First-principles data

| Crystal | Symmetry | Case | Method | Remark | Result |
|---|---|---|---|---|---|
| IGZO | P2/m, monoclinic | V(Ga), Ga and Zn ordered in rows, charge 0, spin 1/2, about C1 symmetry, nucleus: In with 6 O at 2.13 to 2.22 Å, 4.74 Å from the atom with the most spin | DD-PBE0 on HSE06 geometries | the state is in doubt; the sign means little, as η is near 1 | NQCC of ¹¹⁵In 149 MHz |
| gaseous CH3F | - | p = 10 Pa, p(N2) = 100 Pa | unimolecular rate theory on PBE0-D3(BJ) | the same calculation in ωB97M-V missed its lab check on main-group rates | log10 of the summed rate of all one-step unimolecular decomposition pathways in s⁻¹ at 100 °C -43.2; log10 of the summed rate of all one-step unimolecular decomposition pathways in s⁻¹ at 200 °C -31.3; log10 of the summed rate of all one-step unimolecular decomposition pathways in s⁻¹ at 300 °C -23.6; log10 of the summed rate of all one-step unimolecular decomposition pathways in s⁻¹ at 400 °C -18.2 |